Calculated properties

crystal & space group & case & method & remark & result \\
\hline
cubic lead aluminum tantalum oxide Pb$_{2}$AlTaO$_{6}$ & Fm$\bar{3}$m, No. 225 & Sc$_{\mathrm{Al}}$, sublattice concentration 1/4 & HSEsol & doubtful & calculated widest gap near the Fermi level 3.784 eV; calculated gap between filled and empty levels 3.784 eV \\
(1 1 0) orthorhombic Y$_{3}$CTe surface & Cmcm, No. 63 & thickness t = 14.6 Å & LDA & - & work function 3.17 eV \\
tetragonal Ti$_{3}$FeIr$_{2}$ intermetallic & P4/mmm, No. 123 & (1 1 0) surface, thickness t = 10.3 Å & HSE12 & - & density of states within about 0.2 eV of the Fermi level 0.443 states/eV per atom \\
TiNb2C2 & C2/c & - & r2SCAN & - & shortest distance between two atoms 2.106 Å \\